Computed values

HSE06 with spin-orbit coupling where it matters, averaged at 300 K, over all directions run on 2H-zinc selenide finished: direction-averaged hole mass from HSE06 = 0.79 m_e; vs experiment: ZnSe (zincblende, F-43m): hole mass 0.6 m_e (300 K)
HSE06 with spin-orbit coupling where it matters, averaged at 300 K, over all directions run on chalcopyrite BeSnAs2 [I-42d, #122] finished: direction-averaged hole mass from HSE06 = 0.33 m_e
HSE06 with spin-orbit coupling where it matters, averaged at 300 K, over all directions run on strontium trisulfide [Pmma, #51], carriers: holes finished: direction-averaged hole mass from HSE06 = 0.66 m_e
HSE06 with spin-orbit coupling where it matters, averaged at 300 K, over all directions run on BeGeAs2 [I-42d, #122] finished: direction-averaged hole mass from HSE06 = 0.34 m_e
HSE06 with spin-orbit coupling where it matters, averaged at 300 K, over all directions run on Ca4As2O [I-42d], carriers: holes finished: direction-averaged hole mass from HSE06 = 1.10 m_e
HSE06 with spin-orbit coupling where it matters, averaged at 300 K, over all directions run on Cd3Te2S [Cc, #9], carriers: holes finished: direction-averaged hole mass from HSE06 = 0.56 m_e
HSE06 with spin-orbit coupling where it matters, averaged at 300 K, over all directions run on ordered CdSe0.2S0.8 [R3m, #160] finished: direction-averaged hole mass from HSE06 = 0.63 m_e
HSE06 with spin-orbit coupling where it matters, averaged at 300 K, over all directions run on cubic cadmium selenide [F-43m, #216] finished: direction-averaged hole mass from HSE06 = 0.70 m_e; vs experiment: CdSe (P63mc): hole mass 0.6 m_e
HSE06 with spin-orbit coupling where it matters, averaged at 300 K, over all directions run on ordered CdTe0.25S0.75 [P-43m, #215] finished: direction-averaged hole mass from HSE06 = 0.81 m_e
HSE06 with spin-orbit coupling where it matters, averaged at 300 K, over all directions run on barium trisulfide [P-421m, #113] finished: direction-averaged hole mass from HSE06 = 1.70 m_e
HSE06 with spin-orbit coupling where it matters, averaged at 300 K, over all directions run on TlIn5S6 [P21/m, #11] finished: direction-averaged hole mass from HSE06 = 0.52 m_e
HSE06 with spin-orbit coupling where it matters, averaged at 300 K, over all directions run on ditellurium pentoxide [P21, #4] finished: direction-averaged hole mass from HSE06 = 3.38 m_e
HSE06 with spin-orbit coupling where it matters, averaged at 300 K, over all directions run on thortveitite-type calcium pyroarsenate finished: direction-averaged hole mass from HSE06 = 3.03 m_e
HSE06 with spin-orbit coupling where it matters, averaged at 300 K, over all directions run on Be2Ge2AsP3 [C2, #5], carriers: holes finished: direction-averaged hole mass from HSE06 = 0.38 m_e
HSE06 with spin-orbit coupling where it matters, averaged at 300 K, over all directions run on ordered Cd0.125Zn0.875Se [F-43m, #216] finished: direction-averaged hole mass from HSE06 = 0.71 m_e
HSE06 with spin-orbit coupling where it matters, averaged at 300 K, over all directions run on Ca4N2S [Pnma, #62], carriers: holes finished: direction-averaged hole mass from HSE06 = 1.76 m_e
HSE06 with spin-orbit coupling where it matters, averaged at 300 K, over all directions run on ordered AlSb0.5As0.5 [I-42d, #122] finished: direction-averaged hole mass from HSE06 = 0.51 m_e
HSE06 with spin-orbit coupling where it matters, averaged at 300 K, over all directions run on Ca5Ga2As6 [Pbam, #55] finished: direction-averaged hole mass from HSE06 = 0.49 m_e
HSE06 with spin-orbit coupling where it matters, averaged at 300 K, over all directions run on Ca5As4P4 [C2/m, #12] finished: direction-averaged hole mass from HSE06 = 0.69 m_e